Simulation summary

PBEsol run on Sc4AsSbPBi in P2/m, no. 10 finished: density of states within about 0.4 eV of the Fermi level = 0.184 states/eV per atom, shear modulus (Hill average) = 44.43 GPa, Young's modulus (Hill average) = 112.5 GPa, highest zone-centre vibration of the computed cell = 292.4 cm⁻¹, energy of mixing from Sc4AsSb2Bi and Sc4AsP2Bi in the P2/m structure = 77.72 meV/atom, Poisson's ratio (Hill average) = 0.266